Computed values

HI* + F* → HF* + I* on Mo(110) predosed to 10.7 F per nm², surface cell area 1.12 nm²
functional: rev-vdW-DF2
remark: the layer has a lower arrangement that the search missed
length of the breaking I-H bond in the transition state: 1.72 Å
H···F distance in the TS geometry (bond making): 1.43 Å
TS imaginary mode frequency with a frozen slab (absolute value): 187 cm⁻¹
net charge on the adsorbate at the saddle point (Bader partitioning): -0.47 e
ΔZPE‡ (forward): -0.04 eV